Simulation summary

r²SCAN+rVV10 gives the etch step (*O)SiF3 + HCl(g) + H2O(g) → *OH + H2O(g) + SiClF3(g) (HCl breaking the last Si-O back bond, with H2O as the proton's relay; once the site has reacted with 2 HF) on single-silanol-terminated (101) surface of α-cristobalite SiO2 with a hydroxyl density of 4.9 nm⁻² (1.63 nm² cell) (remark: the saddle covers only a later part of the step; the saddle may be that of another motion) a ZPE correction to the transition-state energy relative to the separated reactants of 0.18 eV.

r²SCAN+rVV10 gives the reaction Si-C + HCl → Si-Cl + H-C of one molecule with one Si-C bond in SiOCN (amorphous, 11 at% H, model formula Si40O40N18C10H14) (at one 1.88 Å bond picked as typical, with the attacked Si bonded to 2 O, 1 N and 1 C, and the leaving C to 4 Si at angles of 105°, 111° and 122° to the bond) (remark: the glass is a bond-switching model; the highest of 2 saddles; rough, as the saddle's unstable mode wasn't resolved; a higher saddle may lie on the way) a change in zero-point energy from the isolated gas molecule and empty glass to the transition state of 0.10 eV.

r²SCAN+rVV10 predicts that the reaction In-O + H2S → In-SH + H-O of one molecule with one In-O bond in InGaZnO4 (amorphous) (at one 2.19 Å bond picked as typical, with the attacked In bonded to 6 O, and the leaving O to 4 In at angles of 108°, 112° and 139° to the bond) (remark: a learned potential made the glass; other bonds change too; the attacked bond doesn't fully break) has a change in zero-point energy from the isolated gas molecule and empty glass to the transition state of 0.10 eV and a ZPE(products) − ZPE(free reactant molecule) − ZPE(empty glass) of 0.18 eV.

r²SCAN+rVV10 predicts that the reaction Si-H + H2S → Si-SH + H2 of one molecule with one Si-H bond in hydrogenated amorphous silicon, with 10% H (modelled as H12Si108) (at one 1.5 Å bond picked for a low transition state, with the attacked Si bonded to 1 H and 3 Si, and the leaving H to 1 Si) (remark: a learned potential made the glass; some cells of the glass have a lower form; the highest of 3 saddles; a higher saddle may lie on the way; the gap nearly closes, so one determinant may be unreliable) has a change in zero-point energy from the isolated gas molecule and empty glass to the transition state of -0.05 eV.

r²SCAN+rVV10 gives the etch step (*N)SiF3 + Cl(g) → *N• + SiClF3(g) (Cl• breaking the last Si-N back bond, from the Si side; once the site has reacted with 2 HF) on amorphous Si3N4 with 4.3 F and 4.3 NH per nm² (at a site where one Si atom starts bonded to F at 1.57, F at 1.58, F at 1.58, N at 1.67 Å, 1.16 nm² cell) (remark: one patch of a glass that a learned potential made; one site of one small amorphous model; the surface is metastable, as it has a lower form; without the halogen atom's spin-orbit coupling) a zero-point energy correction to the transition-state energy, relative to the separated reactants of -0.02 eV and a zero-point energy change upon adsorption prior to reaction of 0.02 eV.

r²SCAN+rVV10 predicts that the reaction Ge-Se + HF → Ge-F + H-Se of one molecule with one Ge-Se bond in amorphous GeSe2 (at one 2.41 Å bond picked as typical, with the attacked Ge bonded to 4 Se, and the leaving Se to 2 Ge at an angle of 103° to the bond) (remark: a learned potential made the glass; rough, as the saddle's unstable mode wasn't resolved; includes a lasting rearrangement of the glass; a higher saddle may lie on the way) has a change in zero-point energy from the isolated gas molecule and empty glass to the transition state of -0.01 eV.

r²SCAN+rVV10 predicts that the reaction Sn-O + H2O → Sn-OH + H-O of one molecule with one Sn-O bond in ZnSnO3 (amorphous) (at one 2.02 Å bond picked for a low transition state, with the attacked Sn bonded to 5 O, and the leaving O to 1 Zn and 2 Sn at angles of 117° and 141° to the bond) (remark: a learned potential made the glass; other bonds change too; rough, as the saddle's unstable mode wasn't resolved; the energy may include a settling of the glass) has a change in zero-point energy from the isolated gas molecule and empty glass to the transition state of 0.07 eV.

r²SCAN+rVV10 predicts that the reaction Si-O + CH3OH → Si-OCH3 + H-O of one molecule with one Si-O bond in amorphous SiO2 with one OH group per six Si atoms (Si36O75H6 model) (at one 1.63 Å bond picked for a low transition state, with the attacked Si bonded to 4 O, and the leaving O to 2 Si at an angle of 136° to the bond) (remark: the glass is a bond-switching model) has a change in zero-point energy from the isolated gas molecule and empty glass to the transition state of -0.03 eV and a ZPE(products) − ZPE(free reactant molecule) − ZPE(empty glass) of 0.05 eV.